Cl-terminated Si$_{0.5}$Ge$_{0.5}$(100)-(2×1) surface with one Cl per dimer atom, etch step (*Ge)(*Si)(*SiCl)GeCl + Cl(g) → (*Si)(*SiCl)GeCl2 + *Ge• (Cl• breaking the Ge-Ge back bond), at a site where one Ge atom starts bonded to Cl at 2.16, Si at 2.41, Si at 2.47, Ge at 2.44 Å, 1.22 nm² cell | rev-vdW-DF2//r²SCAN+rVV10 (remark: r2SCAN+rVV10 missed its lab check on barriers; a structure isn't fully relaxed; its electronic state is in doubt; one random arrangement of the alloy; other bonds change too; semilocal DFT tends to lower or remove radicals' barriers; the saddle may be that of another motion) | activation barrier (from an intermediate) 0.36 eV | reverse barrier (from an intermediate) 1.34 eV | overall barrier (largest rise from any state to a later one) 0.36 eV
hydroxylated α-Al$_{2}$O$_{3}$(0001), with 15.3 bridging OH per nm², reaction O-H* + (O)2Zr(NEtMe)2* → (O)3Zr(NEtMe)* + HNEtMe (later ligand exchange; following O-H* + Zr(NEtMe)4 → O-Zr(NEtMe)3* + HNEtMe and then O-H* + O-Zr(NEtMe)3* → (O)2Zr(NEtMe)2* + HNEtMe; the grafted Zr is bonded to two O and one OH of the surface), computational cell spanning 1.37 nm^2 | RPBE//r²SCAN+rVV10 (remark: r2SCAN+rVV10 missed its lab check on barriers) | activation barrier 0.13 eV | reverse barrier (from the adsorbed products) 0.79 eV | overall barrier (largest rise from any state to a later one, desorption included) 0.13 eV
hydroxylated m-HfO$_{2}$($\bar{1}$11) (2.3 terminal OH nm⁻², 2.3 bridging OH nm⁻²), reaction Fe(CO)5 → Fe(CO)4* + CO (neutral ligand's displacement), 1.31 nm² simulation cell | HSE06-D3(BJ)//r²SCAN+rVV10 (remark: not checked against measurements) | activation barrier (from the adsorbed state) 1.40 eV | transition-state energy (relative to the separated reactants) 0.47 eV | reverse barrier (from the adsorbed products) 0.58 eV | overall barrier (largest rise from any state to a later one, desorption included) 1.40 eV
adsorbate-free Ge(100) reconstructed p(2×2) with buckled dimers, reaction Zr(NMe2)4 → Zr(NMe2)3* + NMe2* (dissociative adsorption), 1.28 nm² simulation cell | rev-vdW-DF2//r²SCAN+rVV10 (remark: r2SCAN+rVV10 missed its lab check on barriers; crowded by its periodic images; the saddle may be that of another motion) | activation barrier (from the adsorbed state) 0.45 eV | transition-state energy (relative to the separated reactants) -1.95 eV | reverse barrier 0.03 eV
β-Si$_{3}$N$_{4}$(0001) slab whose surface carries 6.0 F atoms and 6.0 NH species per nm², ligand transfer F* + SiCl2(CH3)2 → Cl* + SiFCl(CH3)2, which hands Cl to a top Si atom (originally bonded to 3 N and 1 F), in-plane supercell area: 1.50 nm2 | RPBE//r²SCAN+rVV10 (remark: r2SCAN+rVV10 missed its lab check on barriers) | activation barrier (from the adsorbed state) 2.79 eV | transition-state energy (relative to the separated reactants) 3.03 eV | reverse barrier (from the adsorbed products) 2.43 eV | overall barrier (largest rise from any state to a later one, desorption included) 3.03 eV
(110) surface of GaP, otherwise clean, reaction AsH3(g) + CH3* → AsH2* + CH4(g) (exchange with a surface group; the molecule's H atom bonds to the surface group's C atom, and the rest of the molecule stays on the surface) at a surface Ga atom, next to one H-capped P atom, supercell area 1.25 nm² | RPBE//r²SCAN+rVV10 (remark: not checked against measurements) | activation barrier (from the adsorbed state) 1.13 eV | transition-state energy (relative to the separated reactants) 1.00 eV | reverse barrier (from the adsorbed products) 1.64 eV
α-cristobalite SiO$_{2}$(101) with a single-silanol surface concentration of 4.9 × 10¹⁴ cm⁻², reaction O-SnCl3* + NH3 → O-SnCl2(NH2)* + HCl (co-reactant's ligand exchange; following O-H* + SnCl4 → O-SnCl3* + HCl; the grafted Sn is bonded to one O of the surface), computational cell spanning 1.63 nm^2 | RPBE//r²SCAN+rVV10 (remark: r2SCAN+rVV10 missed its lab check on barriers; a lower path may exist) | activation barrier (from the adsorbed state) 1.34 eV | transition-state energy (relative to the separated reactants) 0.37 eV | reverse barrier (from the adsorbed products) 0.17 eV | overall barrier (largest rise from any state to a later one, desorption included) 1.34 eV
clean (110) surface of Cu, reaction NH3 → NH2* + H* (dissociative adsorption), 1.08 nm² simulation cell | RPBE//r²SCAN+rVV10 (remark: r2SCAN+rVV10 missed its lab check on barriers) | activation barrier (from the adsorbed state) 1.57 eV | transition-state energy (relative to the separated reactants) 1.15 eV | reverse barrier 1.04 eV
2×1-reconstructed Si(100) surface with each dimer atom capped by a single hydrogen atom, reaction Si-H* + MgCp2 → Si-C5H5* + MgH(C5H5) (ligand's swap with surface hydrogen), computational cell spanning 1.18 nm^2 | RPBE//r²SCAN+rVV10 (remark: not checked against measurements) | activation barrier (from the adsorbed state) 1.90 eV | transition-state energy (relative to the separated reactants) 2.24 eV | reverse barrier (from the adsorbed products) 0.23 eV | overall barrier (largest rise from any state to a later one, desorption included) 2.24 eV
otherwise H-covered 4H-SiC(000-1) with bilayer steps, reaction BH2* → BH* + H* (decomposition of an adsorbed fragment; the group's H moves to a surface Si atom that is two bonds from its site) at two neighbouring atoms of a step's edge (Si-BH2 and bare Si), 2.62 nm² cell | RPBE//r²SCAN+rVV10 (remark: r2SCAN+rVV10 missed its lab check on barriers; a higher saddle may lie on the way) | activation barrier 0.76 eV | reverse barrier 0.13 eV
Ru(10$\bar{1}$0) bearing 1.1 terrace F per nm², etch step *RuO2 + *F → RuO2F(g) (the Ru is an adatom, and takes F from the terrace), in-plane supercell area: 0.92 nm2 | rev-vdW-DF2//r²SCAN+rVV10 (remark: not checked against measurements; its electronic state is in doubt; r2SCAN+rVV10's magnetism here may be an artefact) | activation barrier 0.70 eV | reverse barrier (from the adsorbed products) 0.22 eV
clean (110) surface of GaAs, reaction PH3(g) → PH2* + H* (dissociative adsorption; PH2 goes to the Al atom and H to the As atom) at two bonded surface atoms (bare Al and bare As), 1.35 nm² simulation cell | HSE06-D3(BJ)//r²SCAN+rVV10 (remark: r2SCAN+rVV10 missed its lab check on barriers) | activation barrier (from the adsorbed state) 1.43 eV | transition-state energy (relative to the separated reactants) 0.27 eV | reverse barrier 1.17 eV